Simulation summary

EAM (force field) run on L1₂-ordered Pt₃Ag finished: ΔE_mix vs. Fm-3m Pt and Fm-3m Ag = 137.7 meV per atom